Q: What does PET-OMAD-S+D3(BJ) (machine-learned potential) give for Y3LuS4Te2 (P-1) (P-1 order with 43% unlike pairs)?
A: The transverse acoustic velocity v_T in polycrystalline form is 2.180 km/s and the Debye temperature derived from elastic moduli is 239.6 K.

Q: What does PBEsol0 give for orthorhombic Sc3Ga2Al3P8 (scandium gallium aluminum phosphide) (#35)?
A: The theoretical direct band gap is 2.318 eV.

Task: estimate the r²SCAN+rVV10 result for hexagonal GeSSe (#186).
Answer: elastic constant C44 10.36 GPa and Poisson's ratio from the Hill-averaged bulk and shear moduli 0.237

Q: What does DD-RSH-CAM give for monoclinic C8H8BrNO2 (#4) (under 1 GPa)?
A: The theoretical direct band gap is 5.189 eV.

Q: What does HSE06 hybrid DFT give for trigonal Zn5MgS4Se2 (#156) (under 1 GPa)?
A: The a-axis length is 3.904 angstrom, the unit cell dimension c is 19.26 angstrom, the ρ is 4.164 g/cm^3, the average nearest-neighbor distance is 2.373 angstrom, the shortest Mg–neighbor distance in the first coordination shell is 2.442 angstrom and the longest Mg–X distance (X = first-shell neighbor) is 2.479 angstrom.

Task: estimate the r2SCAN meta-GGA result for orthorhombic intermetallic Ta3Ru3Pd2 (#47) (biaxial ε_∥ = -0.75%, (100) plane).
Answer: longest Ta–X distance (X = first-shell neighbor) 2.939 angstrom and strain along the (100) plane normal 0.725 %

Task: estimate the MS-PBEl result for Ca2ScAsO6 (Fm-3m).
Answer: E_f -2.55 eV per atom

Task: estimate the BEEF-vdW result for β1-potassium hexafluorouranate(IV).
Answer: E_f -3.48 eV per atom